formula, symmetry, system, functional, remark, [E(slab + n F) − E(slab) − (n/2) E(F2)]/n without ZPE [eV]
CoSi, P213, "free-standing (100) slab, 1.75 nm thick,, 32 atomic layers thick, Co/Si termination on both sides, each cut 0.87 Å above the adjacent Co/Si layer, ordered F adsorption on the top side at a coverage of 5.2 atoms/nm²", RPBE on rescaled r2SCAN geometries, not checked against measurements, -3.59
Ir, Fm-3m, "free-standing 3.11 nm thick (111) film, 14 atomic layers, with 7.8 F atoms/nm² adsorbed in an ordered layer on the top face", RPBE on rescaled r2SCAN geometries, not checked against measurements, -2.13
CuAl2, I4/mcm, "free-standing (100) slab, 1.1 nm thick,, 11 atomic planes, both surfaces truncated at the Al plane 1.09 Å above the next Al plane, ordered array of 3.5 F adatoms per nm² on the upper surface", PBEsol on rescaled r2SCAN geometries, not checked against measurements; partly reconstructed from the ideal cut, -4.38